First-principles data

r2SCAN gives Sb substituting for Ge in SrCd2Ge2 [I4/mmm] (1 in 10) an a-axis lattice constant of 4.514 angstrom, a c of 12.02 angstrom, an average distance from the impurity site to the 5 nearest atoms of 2.948 angstrom and a relative change in volume per atom of 2.313 %.

r2SCAN gives a Tl dopant on an In site (TlIn) in tetragonal MnPd₆In [No. 123] (site fraction 1/4) an a-axis lattice constant of 3.955 angstrom, a c of 7.911 angstrom, an average distance from the impurity site to the 12 nearest atoms of 2.844 angstrom and a relative change in volume per atom of 0.479 %.

PBEsol gives Zn3InFeO6 [R3m] (remark: not the ground state) an a-axis lattice constant of 3.266 angstrom and a c of 41.17 angstrom.

r2SCAN predicts that YNiAl5 [P4/mmm] has an a-axis lattice constant of 4.203 angstrom and a c of 6.798 angstrom.